Simulation summary

crystal	space group	method	formation energy [eV per atom]
Ag$_{2}$BiSbSe$_{4}$	Imma	HSE06	-0.25